DFT results

orthorhombic Pb2Zr2N3F3 (Pmmm), at p = 10 GPa
functional: r²SCAN+rVV10
volume: 14 Å³/atom